formula	space group	system	functional	remark	result
GaB3NPAs2	Cm	-	LAK	-	onset of strong absorption (10 per μm) 3.172 eV; reflectance at 589 nm 27.82 %; refractive index at 589 nm 3.230; extinction coefficient at 589 nm 0.075; refractive index at 193 nm 2.840; extinction coefficient at 193 nm 2.857
Ag5Pd4	Immm, No. 71	biaxially strained by +3% in the (100) plane	LDA	-	density of states within about 0.2 eV of the Fermi level 0.503 states/eV per atom
NaCs2AsF6	Fm-3m, No. 225	-	PBEsol	-	density 4.583 g/cm³; mean distance to the nearest neighbour 2.310 Å; lattice constant a 8.846 Å; mean distance from the Na site to its 6 nearest neighbours 2.354 Å
As4SO7	P-1, No. 2	external pressure of 4.5 GPa	SOGGA	-	mean electron mass 1.04 m_e
Mg2C	Fm-3m	-	r2SCAN	-	shear modulus (Hill average) 90.62 GPa; Young's modulus (Hill average) 208.9 GPa; elastic constant C11 304.4 GPa; elastic constant C12 -1.92 GPa; elastic constant C44 62.87 GPa
Pt3ZnSb2	Cmcm	-	MACE-MPA-0 (machine-learned potential)	-	shear modulus (Hill average) 29.88 GPa; Young's modulus (Hill average) 82.04 GPa; Poisson's ratio (Hill average) 0.373; longitudinal speed of sound in a polycrystal 3.432 km/s; transverse speed of sound in a polycrystal 1.546 km/s; elastic Debye temperature 191.9 K
CSi5	R32	+1% biaxial strain in the (0001) plane	HSE06	-	calculated band gap 0.76 eV
TaLuN2O	P4mm, No. 99	external pressure of 10 GPa	HSE06	-	bulk modulus 188 GPa
TaNiB	Cmcm	-	r2SCAN	-	calculated band gap 0.00 eV
CdLi2SiS2Se2	Cc, No. 9	biaxially strained by +0.75% in the (001) plane	PBEsol	-	mean electron mass 0.22 m_e
HfSTe	R-3m, No. 166	external pressure of 2 GPa	r2SCAN+rVV10	-	lattice constant a 3.754 Å; lattice constant c 37.26 Å; density 7.410 g/cm³; mean distance to the nearest neighbour 2.639 Å; shortest distance from Hf to its first shell of neighbours 2.524 Å; longest distance from Hf to its first shell of neighbours 2.524 Å
ordered Mo0.5W0.5O3	P4mm, No. 99	(001) in-plane biaxial strain of -3%, no out-of-plane cell relaxation	PET-MAD-S 1.6 (machine-learned potential)	-	energy relative to the unstrained cell 35.26 meV/atom; mean in-plane stress, positive in tension -14.10 GPa
Sc2FeC2	C2/m	-	PET-OMat-S (machine-learned potential)	without LO-TO splitting	top optical phonon 723 cm-1
fluorite-type Al2Pt	-	-1% strain applied along the [111] axis	LAK	-	density of states within about 0.2 eV of the Fermi level 0.375 states/eV per atom; mean Fermi velocity 10.42 10⁵ m/s; energy relative to the unstrained cell 0.867 meV/atom; uniaxial stress, positive in tension -1.518 GPa
Pb2ZnSeTe2	I4/mmm	-	PET-OMat-S (machine-learned potential)	-	shear modulus (Hill average) 14.59 GPa; Young's modulus (Hill average) 36.10 GPa; elastic constant C11 44.30 GPa; elastic constant C12 26.59 GPa; elastic constant C13 3.40 GPa; elastic constant C33 52.16 GPa
AlZnCu4	C2/m, No. 12	-	r2SCAN	doubtful: it relaxed to a cell whose proportions differ from the given one's by over 8%	volume 12.2 Å³/atom